Q: What does HSE06 ΔSCF on r²SCAN geometries give for a Ga atom (with a share of the trapped electrons; neighbours O at 1.89, 1.89 and 2.01 Å; nearest metal Ga at 2.53 Å; 1.37 Å from the defect) at an O vacancy (charge 0; the missing O was bonded to 3 Ga; nearest metals Ga at 1.4 Å, Ga at 1.5 Å, Ga at 2.3 Å, Ga at 3.3 Å and Ga at 3.3 Å) in non-crystalline Ga2O3 (remark: not checked against measurements; a learned potential made the glass)?
A: The Ga 2p BE shift vs. mean Ga BE of the defect-free film is -0.17 eV.

Q: What does rev-vdW-DF2 give for the band of the bend of OH bonded to Ga and Hf (the lower in wavenumber of 2 such; one mode per cell) at the reacting site after the step O-H* + GaEt3 → O-GaEt2* + C2H6 on hydroxylated m-HfO2(-111) surface (OH coverage: 2.3 nm⁻² terminal, 2.3 nm⁻² bridging) (1.3 nm² per periodic cell) (remark: such values missed their lab check in r2SCAN+rVV10; the product may have lower forms)?
A: The harmonic frequency ω is 576 1/cm.

Task: estimate the ωB97M-V/SMD//B3LYP-D4 result for the aqueous oxidation of the Ge-Si bond of GeH(SiH3)(OH)-SiH3 (a cluster model of SiGe) by H2SO5 (3 further explicit waters, etchant at 1 mol/L, its parts already together, one-step oxidation) (remark: this method missed its lab check; the change with temperature is unreliable; ωB97M-V's barriers for Ge and SiGe are far above those from measured etch rates).
Answer: maximum Gibbs energy rise from the reactants or any minimum to a later transition state at 80 °C 91.1 kJ mol⁻¹, log10 of the pseudo-first-order Eyring rate constant per bond in s⁻¹ at 80 °C and 1 mol/L preassociated etchant -0.6, maximum Gibbs energy rise from the reactants or any minimum to a later transition state at 130 °C 100.6 kJ mol⁻¹ and log10 of the pseudo-first-order Eyring rate constant per bond in s⁻¹ at 130 °C and 1 mol/L preassociated etchant -0.1

Task: estimate the HSE06-D3(BJ)//r²SCAN+rVV10 result for the ligand transfer F* + AlCl(CH3)2 → Cl* + AlF(CH3)2, which hands Cl to a top In atom (originally bonded to 3 O and 3 F) on F-terminated bixbyite In2O3(111) (3.4 F nm⁻²) (1.78 nm² slab cell) (remark: r2SCAN+rVV10 missed its lab check on barriers; a higher saddle may lie on the way; a lower path may exist; a more strongly bound state lies off this path; the reagent may bind far more strongly at the surface's O; the saddle may be that of another motion).
Answer: Ea,overall (largest rise from any state to a later one, incl. desorption) 2.28 eV

Task: estimate the r²SCAN+rVV10 result for BN [P6_3/mmc] (layered hexagonal structure, uniaxial tension along [2-1-10], other stresses relaxed) (remark: on a k-mesh that may miss the band edges).
Answer: calculated band gap at 0% tensile strain 4.77 eV, calculated band gap at 1% tensile strain 4.73 eV, calculated band gap at 2.5% tensile strain 4.65 eV, calculated band gap at 5% tensile strain 4.52 eV, calculated band gap at 7.5% tensile strain 4.38 eV and calculated band gap at 10% tensile strain 4.25 eV

Q: What does DFT (r2SCAN) give for Ge:O (Fd-3m, [O] = 6.8×10²⁰ cm⁻³, 1.56% of Ge sites) (periodic array of neutral dopants, at the undoped r2SCAN lattice, second-lowest competing form, site symmetry -43m) (remark: not checked against measurements)?
A: The energy relative to the preferred form with site symmetry mm2 is 0.28 eV, the mean O nearest-neighbour bond length is 2.233 angstrom and the off-site displacement of the oxygen atom is 0.00 angstrom.

Task: estimate the RPBE result for Nb at the Rh/TiN coincidence phase boundary with (111) planes facing each other and Ti-terminated TiN (solute coverage 1 atom per 1.00 nm², 16:13 coincidence cell, 13.9° rotation, TiN strained -0.4% and -0.4%) (remark: not checked against measurements; an idealized interface, with no sites tried inside the TiN).
Answer: segregation energy at the most stable site, relative to a substitutional site in bulk Rh (negative = favorable segregation) 0.14 eV

Task: estimate the r²SCAN ΔSCF on r²SCAN+rVV10 geometries result for a surface Ti atom (bonded to 5 Si, and to 2 C of the adsorbate; level with the adsorbate-free surface's top heavy atom) beside intact adsorbed Mo(CO)6 on bare (001) surface of C54-TiSi2 (θ = 0.64 nm⁻²) (remark: its lab check passed, but had no case like this; the thin slab distorts; the surface is metastable, as it has a lower form; its calibration, in a metal, may not carry over; at best metastable, as a reacted form is lower).
Answer: Ti 2p3/2 binding energy (referenced to the Fermi level, calibrated to one measured line) 454.06 eV

Task: estimate the DFT (PBEsol) result for polar orthorhombic Hf0.5Zr0.5O2 (space group Pca2_1) with 3.12% of the cations replaced by Sc and 1.56% of the anions replaced by F (0 GPa, Zr16Hf15ScO63F quasirandom supercell, single configuration, single domain, 1-axis on the long axis, 3-axis on the polarization vector as defined from cubic fluorite) (remark: not checked against measurements).
Answer: elastic modulus C11 376 GPa, elastic modulus C22 383 GPa, elastic modulus C33 375 GPa, elastic modulus C23 128 GPa, elastic modulus C13 114 GPa and elastic modulus C12 148 GPa

Q: What does r²SCAN+rVV10 give for the reaction N-GaCl2* + NH3 → N-GaCl(NH2)* + HCl (co-reactant's ligand exchange; following N-H* + GaCl3 → N-GaCl2* + HCl; the grafted Ga is bonded to one N and one NH2 of the surface) on GaN(10-10) with every surface Ga capped by one NH2 and every surface N by one H (A_cell = 0.99 nm²)?
A: The final length of the Ga-N bond formed in the reaction is 1.89 angstrom.

Task: estimate the DD-PBE0 on HSE06 geometries result for the Ca–Ca complex (Ca_Al–Ca_Al) in AlN (charge +1, spin 3/2, about C1 symmetry, nucleus: Ca with 5 N at 2.17 to 2.89 Å, part of the defect, 2.22 Å from the atom with the most spin) (remark: the ground state is unsure; the isotropic part lacks core polarization).
Answer: isotropic hyperfine coupling constant a_iso of ⁴³Ca -11.2 MHz and anisotropic ⁴³Ca hyperfine constant b (A∥ = a + 2b) -2.39 MHz

Q: What does HSE06 ΔSCF on r²SCAN geometries give for Cr on Ti's site in rutile TiO2 [P42/mnm] (charge +2, atom: Ti with 6 O at 1.84 to 2.22 Å, 3.6 Å from the defect) (remark: such values missed their lab check, which had only other elements)?
A: The Ti 2p core-level binding energy shift from the defect-free crystal is -0.16 eV.

Task: estimate the dielectric-dependent r²SCAN hybrid on r²SCAN geometries result for Li interstitial at the P-core 30° Shockley partial dislocation in InP [F-43m] (Burgers vector 1/6⟨112⟩, line along ⟨110⟩, glide plane (111), core structure: glide set, with its core atoms paired along the line, one defect per 16.7 Å of line) (remark: the same calculation in r2SCAN missed its lab check in Si; only the best place tried, as it's hardly bound or is repelled; includes the potential of a charged line, which depends on the cell).
Answer: defect–dislocation binding energy for q = +1, positive for attraction -0.05 eV

Task: estimate the hybrid DFT (HSE06) result for an O vacancy near the interface of HfO2 on GaAs(110) (3.2 Å into the amorphous HfO2 from interface 1, the upper (110) face of GaAs against HfO2, at a site bonded to 4 Hf) (remark: one site in one model).
Answer: total spin magnetic moment (q = 0) 0.00 μB and d(Hf–Hf), shortest across the vacancy in the 0 charge state 3.33 angstrom

Task: estimate the r²SCAN+rVV10 result for a gain peak (mostly the antisymmetric deformation of CH3 bonded to O) in the infrared difference spectrum (after less before, reacting groups only, field normal to the surface, 20 cm-1 line width) of the step O-H* + SiPh(OMe)3 → O-SiPh(OMe)2* + MeOH on hydroxylated α-Al2O3(0001), with 15.3 bridging OH per nm² (1.4 nm² cell) (remark: such values missed their lab check in r2SCAN+rVV10; the product may have lower forms).
Answer: harmonic frequency ω 1490 1/cm

Task: estimate the r²SCAN with half a core hole result for an O atom (neighbours Zn at 1.91 Å (which has 4 O), Zn at 1.93 Å (4 O), Zn at 1.95 Å (4 O)) in amorphous gallium-zinc oxide (1:5 Ga:Zn) (no defects, quench #7, broadening = 1 eV, energy calibrated to expt. ZnO peak) (remark: not checked against measurements; a learned potential made the glass).
Answer: oxygen K-edge photoabsorption cross section at peak 1 of 4 0.79 Mb, peak absorption cross section at the oxygen K edge (2nd peak out of 4) 0.98 Mb, O K-edge absorption cross section at the 3rd of 4 peaks 0.92 Mb and σ_abs at the 4th of 4 O K-edge maxima 0.44 Mb